Computed values

Calculations on the reaction MoOF3* + H2 → MoHOF2* + HF on amorphous HfO2 with 6.7 OH per nm², carrying the product of O-H* + MoOF4 → O-MoOF3* + HF (1.19 nm² cell) with r2SCAN+rVV10 (remark: not checked against measurements; one patch of a glass that a learned potential made; the precursor's own reaction is doubtful) yield an energy of the adsorbed products relative to the separated reactants of 0.89 eV, a net reaction energy with reactants and products at infinite separation of 1.49 eV and an energy of desorption of the volatile product of 0.60 eV.

Calculations on the reaction Mn(EtCp)2 → C14H17Mn* + H* (by C-H scission, on the surface's metal atoms; Mn(EtCp)2 = bis(ethylcyclopentadienyl)manganese) on pristine TiN(100) (supercell area of 1.16 nm²) with RPBE//r2SCAN+rVV10 (remark: r2SCAN+rVV10 missed its lab check on barriers; crowded by its periodic images; the adsorbed molecule has a nearly broken bond) yield an E_TS − E_IS, with the adsorbed state as initial state (IS) of -0.12 eV.